Computed values

Formula  Space group  System  Theory  Remark  Result
Ba2ZrMnO6  Fm-3m  -  SCAN  not the ground state  max. atomic spin moment ms 2.664 μB
antiperovskite Co4N  -  (001) in-plane biaxial strain of +2.4%  PBEsol+DMFT  -  largest persistent d-electron local moment in the paramagnet 1.792 μB; largest equal-time local magnetic moment of any d shell 1.943 μB
In2PdNi  P4/mmm  -  r²SCAN+SOC  -  density of states within about 0.2 eV of the Fermi energy 0.381 states/eV per atom; mean carrier speed at the Fermi energy 8.289 10⁵ m/s
CaYSe2  P4/mmm  -  SCAN+rVV10  -  density of states within about 0.2 eV of the Fermi energy 0.304 states/eV per atom; mean carrier speed at the Fermi energy 7.826 10⁵ m/s